Simulation summary

| Crystal | Space group | System | Method | Remark | Result | observed |
|---|---|---|---|---|---|---|
| BaPtAl2 | R-3m | - | r²SCAN-L | - | D(E) averaged from about 0.2 eV below to about 0.2 eV above E$_{F}$ 0.765 states/eV per atom; Fermi-surface average of v$_{F}$ 4.311 10⁵ m/s | - |
| scandium hafnium oxide Sc$_{2}$HfO | Cmmm, #65 | - | DFT (PBEsol) | - | Poisson's ratio (Voigt–Reuss–Hill average) 0.259; polycrystalline longitudinal elastic wave velocity v$_{l}$ 5.158 km s⁻¹; S-wave velocity of the polycrystalline material 2.941 km s⁻¹; Debye temperature from elastic constants 380.3 K | - |
| I5 S1 Ta1 Tl2 | I4mm, #107 | - | MACE-MPA-0 (machine-learned potential) | doubtful: it relaxed to a cell whose proportions differ from the given one's by over 8% | E$_{form}$ -0.7 eV per atom | - |
| intermetallic Zr$_{2}$PdBi$_{3}$ | P-4m2, #115 | - | MS-PBEl | - | E$_{form}$ -0.4 eV per atom | - |
| intermetallic Pt$_{4}$Ni | C2/m, #12 | - | DFT (PBEsol) | - | D(E) averaged from about 0.4 eV below to about 0.4 eV above E$_{F}$ 1.447 states/eV per atom; spin polarization around the Fermi energy -19.55 %; largest single-site spin moment (m$_{max}$) 0.780 μ_B | - |
| ilmenite LiNbO$_{3}$ | - | (0001) in-plane biaxial strain of +1% | HSE06+BSE | - | binding energy E$_{bind}$ of the lowest momentum-direct exciton 1.010 eV; lowest optically allowed excitonic transition energy 4.479 eV; real part of the complex refractive index at 589 nm with excitonic effects 2.217 | unstrained LiNbO3 (R3c): refractive index 2.21 (at 1550 nm) |
| HfTaSi2C4 | P3m1 | - | DFT (r2SCAN) | - | average volume per atom 13 Å^3/atom | - |
| intermetallic YScPdPt | Amm2, #38 | - | PET-OMat-S (machine-learned potential) | - | average volume per atom 21 Å^3/atom | - |
| MgSc2SiO6 | R-3 | - | DFT (r2SCAN) | - | calculated bandgap energy 5.2 eV | - |
| SrAs2Se3S | P1 | - | DFT (PBEsol) | - | hole effective mass (harmonic mean over directions) 0.867 m₀; VRH shear modulus G 7.46 GPa; Young's modulus (Voigt–Reuss–Hill average) 20.04 GPa; highest Γ-point phonon frequency of the simulation cell 363.2 cm^-1; mixing energy relative to SrAs$_{2}$S$_{4}$ and SrAs$_{2}$Se$_{4}$ in the P1 structure -11.03 meV/atom; Poisson's ratio (Voigt–Reuss–Hill average) 0.344 | - |
| AgTlSSe | I212121 | - | MACE-MPA-0 (machine-learned potential) | - | VRH shear modulus G 9.27 GPa; Young's modulus (Voigt–Reuss–Hill average) 25.77 GPa; Poisson's ratio (Voigt–Reuss–Hill average) 0.389; polycrystalline longitudinal elastic wave velocity v$_{l}$ 2.866 km s⁻¹; S-wave velocity of the polycrystalline material 1.220 km s⁻¹; Debye temperature from elastic constants 134.9 K | - |
| In3AlN3P | P3m1 | - | DFT (r2SCAN) | - | average volume per atom 16 Å^3/atom | - |
| As4 Cd1 Si2 Zn1 | I-4, #82 | (100) in-plane biaxial strain of +2% | PBE0 | - | calculated smallest valence-to-conduction band gap at the same k-point 2.114 eV; E$_{strain}$ 6.283 meV/atom; mean in-plane stress σ$_{∥}$ (positive = tensile) 2.165 GPa | - |
| lead tin fluoride Pb$_{2}$SnF$_{8}$ | C2/m, #12 | - | SevenNet-0 (machine-learned potential) | - | E$_{form}$ -2.4 eV per atom | - |
| Cs1 Ga1 H1 Sb1 | P3m1, #156 | - | hybrid DFT (HSE06) | - | calculated bandgap energy 1.2 eV | - |
| Fe2 Ge1 Si1 Y1 | I4mm, #107 | (001) in-plane biaxial strain of +0.75% | DFT (r2SCAN) | doubtful: it relaxed to a cell whose proportions differ from the given one's by over 8%; without LO-TO splitting | highest Γ-point phonon frequency 373 cm^-1 | - |